DFT results

When a neutral vacancy on the aluminum sublattice (VAl) in tetragonal Hf₂Ni₉Al in P4/mmm (48-atom supercell, referenced to the pure elements) is calculated with PET-OMat-S (machine-learned potential), the defect formation energy is 3.66 eV.

When a neutral vacancy on the aluminum sublattice (VAl) (12-fold site) in tetragonal YPdAl₅ in P4/mmm (28-atom supercell, referenced to the pure elements) is calculated with LDA (remark: doubtful: it includes the strain energy of another functional's geometry), the defect formation energy is 1.60 eV.

We ran PBEsol on a neutral vacancy on the indium sublattice (VIn) (13-fold site) in orthorhombic In₂Al in Fddd (36-atom cell, In-rich growth conditions) and found that its defect formation energy is 0.62 eV.

When a neutral sulfur-on-tellurium antisite (STe) (site 3 of 6) in rhombohedral ordered CdS₀.₁₂₅Se₀.₁₂₅Te₀.₇₅ in R3m (48-atom supercell, referenced to the pure elements) is calculated with HSE06 (remark: doubtful: it includes the strain energy of another functional's geometry), the defect formation energy is -0.27 eV.

When a neutral Sn vacancy (site 3 of 3) in Sr2Pt3AgSn4 in P-4m2 (30-atom cell, from the pure elements) is calculated with HSE06 (remark: doubtful: it includes the strain energy of another functional's geometry), the defect formation energy is 1.42 eV.

When a neutral Ag-on-Ru antisite in RuAgSn4 in Fmmm (24-atom cell, from the pure elements) is calculated with vdW-DF2 (remark: doubtful: it includes the strain energy of another functional's geometry), the defect formation energy is 1.41 eV.

When a neutral As-on-P antisite (site 3 of 4) in InGa7P7As in Cm (32-atom cell, from the pure elements) is calculated with r²SCAN+rVV10 (remark: doubtful: it includes the strain energy of another functional's geometry), the defect formation energy is 0.14 eV.

When a neutral vacancy on the copper sublattice (VCu) in tetragonal RuCuAl₄ in P4/mmm (referenced to the elemental phases, 24 atoms per supercell, biaxial ε∥ = +0.75% in (001)) is calculated with PBEsol (remark: doubtful), the defect formation energy is 1.00 eV.

We ran PBEsol on a neutral aluminum-on-ruthenium antisite (AlRu) (8-fold site) in tetragonal Ru₄FeAl₅ in P4/mmm (40-atom supercell, referenced to the pure elements) (remark: doubtful) and found that its defect formation energy is 0.00 eV.

When the neutral cadmium self-interstitial (Cdᵢ) in monoclinic ordered CdSe₀.₅Te₀.₅ in Cm (32-atom supercell, referenced to the pure elements) is calculated with LDA (remark: doubtful: it includes the strain energy of another functional's geometry), the defect formation energy is 1.30 eV.

We ran HSE06 on a neutral magnesium-on-lanthanum antisite (MgLa) (site 2 of 4) in tetragonal MgLa₉Sn₂ in P4/mmm (24-atom supercell, referenced to the pure elements) (remark: doubtful: it includes the strain energy of another functional's geometry) and found that its defect formation energy is 0.40 eV.

We ran r2SCAN on a neutral vacancy on the strontium sublattice (VSr) (11-fold site) in tetragonal Sr₃Sn₄Sb in I4/mcm (32-atom supercell, referenced to the pure elements) (remark: doubtful: it includes the strain energy of another functional's geometry) and found that its defect formation energy is 3.34 eV.

When a neutral vacancy on the sulfur sublattice (VS) (site 6 of 8) in trigonal ordered Cd₀.₃₇₅Hg₀.₂₅Zn₀.₃₇₅S in P3m1 (48-atom supercell, referenced to the pure elements) is calculated with PBEsol, the defect formation energy is 3.56 eV.

When a neutral vacancy on the phosphorus sublattice (VP) (site 2 of 4) in monoclinic ordered Ga₀.₅Al₀.₅BP₂ in Pm (64-atom supercell, referenced to the pure elements) is calculated with r²SCAN+rVV10, the defect formation energy is 3.95 eV.

We ran PBEsol on a neutral niobium-on-zirconium antisite (NbZr) in tetragonal ZrNbRu₂ in P4/mmm (32-atom supercell, referenced to the pure elements) and found that its defect formation energy is 0.93 eV.

When a neutral vacancy on the titanium sublattice (VTi) (site 1 of 3) in rhombohedral Hf₂Ti₃Al₂C₃ in R3m (40-atom supercell, referenced to the pure elements) is calculated with PBEsol, the defect formation energy is 6.08 eV.

When a neutral S-on-Rh antisite in FeRhS4 in P21/c (24-atom cell, from the pure elements) is calculated with MS-PBEl (remark: doubtful: it includes the strain energy of another functional's geometry), the defect formation energy is 5.17 eV.

We ran PBEsol on a neutral Ga-on-Ir antisite in ZrIrGa2 in Cmcm (32-atom cell, from the pure elements) (remark: doubtful) and found that its defect formation energy is 0.80 eV.

When a neutral vacancy on the arsenic sublattice (VAs) (site 2 of 4) in rhombohedral Ga₇P₃As₄ in R3m (42-atom supercell, referenced to the pure elements) is calculated with PET-OMat-S (machine-learned potential), the defect formation energy is 2.84 eV.

When a neutral vacancy on the iridium sublattice (VIr) (next to 2 Co and 10 Ir) in tetragonal Ir₈Co in I4/mmm (27-atom cell, Ir-rich growth conditions) is calculated with PBEsol, the defect formation energy is 2.46 eV.

When the neutral copper self-interstitial (Cuᵢ) in monoclinic ScCu₄Ga₃O₈ in P2/m (32-atom supercell, referenced to the pure elements) is calculated with r²SCAN+rVV10 (remark: doubtful: it includes the strain energy of another functional's geometry), the defect formation energy is 3.49 eV.

We ran HSE06 on the neutral lead self-interstitial (Pbᵢ) in monoclinic ordered PbHf₀.₅Ti₀.₅O₃ in Cm (30-atom supercell, referenced to the pure elements) (remark: doubtful: it includes the strain energy of another functional's geometry) and found that its defect formation energy is 7.15 eV.

We ran MACE-MPA-0 (machine-learned potential) on a neutral Sc vacancy (site 4 of 5) in YSc5AlN7 in Cm (42-atom cell, from the pure elements) and found that its defect formation energy is 7.47 eV.

We ran TPSS on a neutral As-on-P antisite in Ca2MgPAs in Cmc21 (30-atom cell, from the pure elements) (remark: doubtful: it includes the strain energy of another functional's geometry) and found that its defect formation energy is 0.09 eV.